r2SCAN+rVV10 run on one Zn atom on a free-standing 1H-MoS2 monolayer with an S tetravacancy, two adjacent sites vacant in both the top and bottom faces, adsorbed state, 77-atom supercell of the sheet finished: HOMO energy relative to the vacuum level on the atom's side = -5.72 eV, E_LUMO − E_vac (atom side) = -5.06 eV
r2SCAN+rVV10 run on one K atom on free-standing monolayer 1H-MoS2 with a vacancy of one Mo and three of its S neighbours (cut from the upper face), where it lands from above, in a periodic sheet of 77 atoms finished: HOMO energy relative to the vacuum level on the atom's side = -4.77 eV, E_LUMO − E_vac (atom side) = -4.34 eV
r2SCAN+rVV10 run on one Sb atom on a free-standing octahedral (1T) PtSe2 monolayer missing one Se atom from its upper face, as adsorbed, incident from above, supercell with 47 atoms in the sheet finished: HOMO energy relative to the vacuum level on the atom's side = -5.52 eV, E_LUMO − E_vac (atom side) = -5.39 eV
r2SCAN+rVV10 run on free-standing monolayer 1H-MoS2 with two S vacancies, one in each face and as close as they can be, at 6% biaxial tension, in a periodic sheet of 79 atoms finished: vacuum-referenced HOMO energy = -5.77 eV, LUMO energy relative to the vacuum level = -5.45 eV
r2SCAN+rVV10 run on one Cu atom on free-standing monolayer GaSe with one Se vacancy in the upper face, where it lands from above, in a periodic sheet of 63 atoms finished: HOMO energy relative to the vacuum level on the atom's side = -4.78 eV, E_LUMO − E_vac (atom side) = -4.18 eV
r2SCAN+rVV10 run on Zr adatom on a free-standing 1H-MoS2 monolayer with a nearest-neighbour S divacancy in the top layer, as adsorbed, incident from above, supercell with 79 atoms in the sheet finished: HOMO energy relative to the vacuum level on the atom's side = -5.53 eV, E_LUMO − E_vac (atom side) = -4.58 eV
HSE06+rVV10 on r2SCAN+rVV10 geometries run on isolated Sc atom on a suspended pristine GaS monolayer, adsorbed state, 64-atom supercell of the sheet finished: HOMO energy relative to the vacuum level on the atom's side = -3.58 eV, E_LUMO − E_vac (atom side) = -3.31 eV
r2SCAN+rVV10 run on single Cs adatom on a free-standing pristine 1H-WS2 monolayer, adsorbed state, 81-atom supercell of the sheet (remark: the spin state depends on the k-mesh) finished: HOMO energy relative to the vacuum level on the atom's side = -2.73 eV, E_LUMO − E_vac (atom side) = -2.67 eV
HSE06+rVV10 on r2SCAN+rVV10 geometries run on Sb adatom on a free-standing 1H-MoS2 monolayer with a V_S2 column vacancy (top and bottom S of the same column missing), adsorbed state, 79-atom supercell of the sheet finished: HOMO energy relative to the vacuum level on the atom's side = -6.15 eV, E_LUMO − E_vac (atom side) = -5.43 eV
r2SCAN+rVV10 run on single W atom on freestanding monolayer 1H-WSe2 with an O_Se substitutional defect in the upper face, as adsorbed, incident from above, supercell with 81 atoms in the sheet finished: HOMO energy relative to the vacuum level on the atom's side = -4.84 eV, E_LUMO − E_vac (atom side) = -3.84 eV
r2SCAN+rVV10 run on one Sc atom adsorbed on free-standing monolayer h-BN with a six-atom (one-ring) hole whose 6 rim atoms are each capped by one H, adsorbed state, 72-atom supercell of the sheet finished: HOMO energy relative to the vacuum level on the atom's side = -3.49 eV, E_LUMO − E_vac (atom side) = -2.28 eV
HSE06+rVV10 on r2SCAN+rVV10 geometries run on isolated Ta atom on free-standing monolayer h-BN with a four-atom hole (one N and its 3 neighbours) passivated by one H on each of its 6 rim atoms, adsorbed state, 74-atom supercell of the sheet finished: HOMO energy relative to the vacuum level on the atom's side = -4.17 eV, E_LUMO − E_vac (atom side) = -2.29 eV